DFT results

Compound	Symmetry	Theory	ΔHf [eV per atom]
ordered ZrSi0.5Ge0.5O4	Pmma	r2SCAN	-2.90